Simulation summary

* rhombohedral dysprosium iron carbide Dy<sub>2</sub>Fe<sub>17</sub>C<sub>3</sub> (#166): DFT-r2SCAN (remark: metallic, and in good metals electrons carry most of the heat) bulk over shear modulus 1.88, longitudinal sound speed 5.76 km/s, transverse sound speed 3.22 km/s, mean sound speed 3.58 km/s, Debye temperature 460 K, minimum lattice thermal conductivity 1.3 W/(m K)